DFT results

Compound, Case, Functional, Mean net Bader charge of Ga [e], Mean net Bader charge of Lu [e], Mean net Bader charge of N [e]
planar-constrained hexagonal h-GaN with 16.7% of the cations replaced by Lu, "epitaxially strained to the (0001) plane of the wurtzite phase at +2% biaxial strain, single Ga₄₀Lu₈N₄₈ SQS", r²SCAN+rVV10, 1.68, 1.96, -1.72